Computed values

pyrite-type SiN2, point defect B(Si), sublattice concentration 1/16 by HSE06 hybrid DFT → calculated largest energy gap near the Fermi level 6.289 eV, calculated highest occupied to lowest unoccupied eigenvalue gap 0.000 eV
Al4Cu3(11-20) slab (space group R-3m), 7.0 Å slab by DFT (PBEsol) → γ_surf 1.29 J m⁻²
U4Pd3PtAu16 (space group P-43m) by SevenNet-0 (machine-learned potential) (remark: doubtful: the cell and its end members may not have kept one structure) → mixing energy relative to UPdAu4 and UPtAu4 in the F-43m structure -2.313 meV per atom
TaVO4 (space group I-4m2), point defect Cd(V), sublattice concentration 1/5 by r2SCAN meta-GGA → energy of substitution 3.17 eV
zinc-blende CdTe (space group F-43m), Nb substituting for Cd, 12.5% Nb by HSE06 hybrid DFT (remark: doubtful) → calculated largest energy gap near the Fermi level 0.781 eV; vs observed: CdTe (F-43m): band gap = 1.4 eV (p-type electrode)
Cr4W2GeSi (space group P4/mmm) by r2SCAN meta-GGA → lattice parameter along the a axis 4.347 Å, cell parameter along the c axis 5.572 Å, crystallographic density Dx 10.67 g/cm³, avg. NN distance rNN 2.571 Å, average distance d_avg from Cr to the 14 nearest atoms 2.751 Å
NpSi(001) slab (space group Cmcm), 17.0 Å slab by DFT (PBEsol) → electronic DOS in a window of about ±0.2 eV centered on the Fermi energy 2.076 states/eV per atom
In4Se3S (space group Imm2), point defect Sb(Se) (site 1 of 3), sublattice concentration 1/12 by HSE06+D3(BJ) → energy of substitution 2.42 eV
L12 Pt3Mn (space group Pm-3m), point defect Ni(Pt), sublattice concentration 1/24 by PBEsol+DMFT → largest local d moment surviving at long times in the paramagnet 3.870 μB, largest instantaneous d-electron local moment 3.988 μB
WO2(110) slab (space group Fm-3m), 8.6 Å slab by r2SCAN meta-GGA → electronic DOS in a window of about ±0.2 eV centered on the Fermi energy 0.910 states/eV per atom
Cu4Au2Pt3 (space group C2/m) by r2SCAN meta-GGA → formation energy from the elements -0.10 eV atom⁻¹
HfZrVS6 (space group P312), sheet, 1 layer by r²SCAN+D3(BJ) → total magnetic moment per atom 0.11 μ_B/atom
WCaO4(101) slab (space group I41/a), 4.7 Å slab by HLE17 → E_vac − E_CBM 4.08 eV
Sr5InAl8 (space group R-3m), Ba substituting for Sr (18-fold site), 1 in 20 by HSE06 hybrid DFT → electronic DOS in a window of about ±0.4 eV centered on the Fermi energy 0.371 states/eV per atom
PtNi2F8 (space group C2/m) by PBEsol+SOC (remark: not the ground state) → total magnetic moment per atom 0.36 μ_B/atom
GaAl2B2P4N (space group Imm2) by r2SCAN meta-GGA → crystallographic density Dx 3.188 g/cm³, avg. NN distance rNN 1.962 Å, lattice parameter along the a axis 3.445 Å, unit-cell edge length b 17.28 Å, cell parameter along the c axis 4.956 Å, mean nearest-neighbour distance of N 1.572 Å
W2MoVO8 (space group Cmmm), (010) surface, 3.4 Å film by DFT (PBEsol) (remark: doubtful) → total magnetic moment per atom 0.37 μ_B/atom
Ru2Co3Al5 (space group P4/mmm), neutral Ru-on-Co antisite (14-fold site), 40-atom cell by r2SCAN meta-GGA → average outward movement of the atoms coordinating the defect site 0.019 Å, largest atomic shift in the host crystal 0.048 Å
fcc Fe (space group Fm-3m), point defect Co(Fe), doped with 3.7% cobalt by WC → electronic DOS in a window of about ±0.4 eV centered on the Fermi energy 1.377 states/eV per atom, DOS spin polarization near EF -41.34 %, net μ_spin per cell 68.6 μB, largest single-site spin moment (m_max) 2.624 μB
MoWV14 (space group Cmmm), neutral point defect Va(V) (site 5 of 6), 32-atom host supercell by r2SCAN meta-GGA → electronic DOS in a window of about ±0.4 eV centered on the Fermi energy 1.388 states/eV per atom
Cr2MnAg2S6(010) slab (space group C2/m), 10.2 Å slab by r2SCAN meta-GGA → avg. NN distance rNN 2.334 Å, slab thickness d between the centres of the outermost atoms 8.713 Å, minimum atomic pair distance r_min 2.256 Å
RhRuSrP2(100) slab (space group I-4m2), 3.9 Å slab by DFT-LDA (remark: doubtful) → electronic DOS in a window of about ±0.2 eV centered on the Fermi energy 0.669 states/eV per atom
Sr3PbCu2O4F4 (space group Amm2) by DFT (PBEsol) → V/N 14.3 Å³ per atom
Zn3S2Se (space group Cmc21), (110) surface, 11.3 Å film by HSE06 hybrid DFT → calculated energy band gap 3.37 eV
WTa2TiN4(11-20) slab (space group P3m1), 5.8 Å slab by DFT (PBEsol) → γ_surf 3.11 J m⁻²
InAl5Zr12N6 (space group P-62m) by SCAN+rVV10 → electronic DOS in a window of about ±0.4 eV centered on the Fermi energy 0.369 states/eV per atom
Zn4SSeTe2 (space group R3m), neutral point defect S(Te) (site 1 of 2), 32-atom host supercell by evGW0@r²SCAN → calculated largest energy gap near the Fermi level 1.589 eV, calculated highest occupied to lowest unoccupied eigenvalue gap 1.589 eV
GaZn8Ag2 (space group C2/m) by DFT (PBEsol) → electronic DOS in a window of about ±0.4 eV centered on the Fermi energy 0.277 states/eV per atom
AgCdAlTe3 (space group Cm), (010) surface, 4.4 Å film by DFT (PBEsol) → γ_surf 0.26 J m⁻²
Bi6Te3S5 (space group Cm) by r²SCAN+D3(BJ) → average distance d_avg from Te to the 3 nearest atoms 3.050 Å, average distance d_avg from S to the 3 nearest atoms 2.817 Å
ScTiVIr2 (space group I-4m2) by MACE-MPA-0 (machine-learned potential) (remark: doubtful: it relaxed to a cell whose proportions differ from the given one's by over 8%) → GH 34.96 GPa, VRH-averaged elastic modulus E 97.08 GPa, elastic tensor component C11 172.2 GPa, elastic tensor component C12 118.3 GPa, elastic tensor component C13 127.7 GPa, elastic tensor component C33 233.2 GPa
Ga3Co2Ca (space group Cmcm), point defect Cd(Ga) (9-fold site), sublattice concentration 1/12 by vdW-DF-cx → electronic DOS in a window of about ±0.4 eV centered on the Fermi energy 0.734 states/eV per atom